| Formula | Space group | Functional | Reflectance (450 nm) [%] | Reflectance (550 nm) [%] | Reflectance (633 nm) [%] | Reflectance (650 nm) [%] |
|---|---|---|---|---|---|---|
| RhBiSb | P2<sub>1</sub>/c | r2SCAN meta-GGA | 58 | 55 | 53 | 52 |
| Sr<sub>3</sub>Ge<sub>2</sub>N<sub>2</sub> | P2<sub>1</sub>/m | r2SCAN meta-GGA | 31 | 33 | 26 | 25 |
| PuSe | R-3m | r2SCAN meta-GGA | 20 | 33 | 49 | 50 |
| Ca2ScRh5Ge2 | P4/mbm | r2SCAN meta-GGA | 38 | 47 | 52 | 52 |